Calculated properties

Calculations on Mn2CoGaN (space group C2/m) with r2SCAN meta-GGA yield a mean Bader charge (Mn) of 0.80 e, a mean Bader charge (Co) of 0.30 e, a mean Bader charge (Ga) of -0.35 e and a mean Bader charge (N) of -1.54 e.
Calculations on La2NiAuN (space group P4/mmm) with r2SCAN meta-GGA yield a mean Bader charge (La) of 1.55 e, a mean Bader charge (Ni) of -0.01 e, a mean Bader charge (Au) of -1.52 e and a mean Bader charge (N) of -1.58 e.
With r2SCAN meta-GGA, we obtain for Tm3Ni6Ga2 (space group Im-3m) a mean Bader charge (Tm) of 1.34 e, a mean Bader charge (Ni) of -0.57 e and a mean Bader charge (Ga) of -0.29 e.
Calculations on CaSrZn3 (space group Cmcm) with r2SCAN meta-GGA yield a mean Bader charge (Sr) of 1.35 e, a mean Bader charge (Ca) of 1.31 e and a mean Bader charge (Zn) of -0.89 e.
Calculations on Sb2O2(SO4) (space group P21212) with r2SCAN+rVV10 yield a mean Bader charge (Sb) of 2.05 e, a mean Bader charge (S) of 4.08 e and a mean Bader charge (O) of -1.36 e.
With r2SCAN meta-GGA, we obtain for CuDyIn (space group P-62m) a mean Bader charge (Dy) of 1.48 e, a mean Bader charge (Cu) of -1.01 e and a mean Bader charge (In) of -0.48 e.
With r2SCAN+rVV10, we obtain for Fr3PaS4 (space group Cmmm) a mean Bader charge (Fr) of 0.80 e, a mean Bader charge (Pa) of 2.34 e and a mean Bader charge (S) of -1.19 e.
Calculations on AlYZn11 (space group C2/m) with r2SCAN meta-GGA yield a mean Bader charge (Y) of 1.60 e, a mean Bader charge (Zn) of -0.23 e and a mean Bader charge (Al) of 0.94 e.
Calculations on YMg6Zn2 (space group P4/mmm) with r2SCAN meta-GGA yield a mean Bader charge (Y) of 1.60 e, a mean Bader charge (Mg) of 0.56 e and a mean Bader charge (Zn) of -2.49 e.
With r2SCAN meta-GGA, we obtain for TaW7 (space group Im-3m) a mean Bader charge (Ta) of 0.85 e and a mean Bader charge (W) of -0.12 e.
Calculations on Cs2O7SrV2 (space group C2/c) with r2SCAN meta-GGA yield a mean Bader charge (Cs) of 0.88 e, a mean Bader charge (Sr) of 1.68 e, a mean Bader charge (V) of 2.23 e and a mean Bader charge (O) of -1.13 e.
Calculations on Te6Zr5 (space group P-3m1) with r2SCAN+rVV10 yield a mean Bader charge (Zr) of 1.38 e and a mean Bader charge (Te) of -1.15 e.
With r2SCAN meta-GGA, we obtain for YRh4P2 (space group P42/mnm) a mean Bader charge (Y) of 1.80 e, a mean Bader charge (Rh) of -0.27 e and a mean Bader charge (P) of -0.36 e.
Calculations on Bi4LiNb3Rh4 (space group I-42m) with r2SCAN meta-GGA yield a mean Bader charge (Li) of 0.87 e, a mean Bader charge (Nb) of 1.28 e, a mean Bader charge (Rh) of -1.08 e and a mean Bader charge (Bi) of -0.10 e.
With r2SCAN meta-GGA, we obtain for Au10BaPd2 (space group Fmmm) a mean Bader charge (Ba) of 1.41 e, a mean Bader charge (Pd) of -0.01 e and a mean Bader charge (Au) of -0.14 e.
With r2SCAN meta-GGA, we obtain for F4GdRb (space group P4/mmm) a mean Bader charge (Rb) of 0.91 e, a mean Bader charge (Gd) of 2.37 e and a mean Bader charge (F) of -0.82 e.
Calculations on PbIn2S4 (space group Pnma) with r2SCAN meta-GGA yield a mean Bader charge (Pb) of 1.14 e, a mean Bader charge (In) of 1.45 e and a mean Bader charge (S) of -1.01 e.
Calculations on La3Ni4Sb4 (space group Immm) with r2SCAN meta-GGA yield a mean Bader charge (La) of 1.52 e, a mean Bader charge (Ni) of -0.46 e and a mean Bader charge (Sb) of -0.68 e.
With r2SCAN meta-GGA, we obtain for MnFe6B2 (space group Immm) a mean Bader charge (Mn) of 0.22 e, a mean Bader charge (Fe) of 0.22 e and a mean Bader charge (B) of -0.78 e.
Calculations on Ag3CuS2 (space group I41/a) with r2SCAN meta-GGA yield a mean Bader charge (Ag) of 0.36 e, a mean Bader charge (Cu) of 0.39 e and a mean Bader charge (S) of -0.74 e.
With r2SCAN meta-GGA, we obtain for MnPdS4 (space group Imma) a mean Bader charge (Mn) of 1.35 e, a mean Bader charge (Pd) of 0.60 e and a mean Bader charge (S) of -0.49 e.
With r2SCAN meta-GGA, we obtain for Pd8SnV2 (space group C2/m) a mean Bader charge (V) of 1.19 e, a mean Bader charge (Pd) of -0.40 e and a mean Bader charge (Sn) of 0.81 e.
Calculations on CuInNbZn (space group Pmmm) with r2SCAN meta-GGA yield a mean Bader charge (Nb) of 0.82 e, a mean Bader charge (Cu) of -0.45 e, a mean Bader charge (Zn) of -0.27 e and a mean Bader charge (In) of -0.10 e.
With r2SCAN+U, we obtain for FeSb4O12 (space group P1) a mean Bader charge (Fe) of 1.91 e, a mean Bader charge (Sb) of 3.14 e and a mean Bader charge (O) of -1.20 e.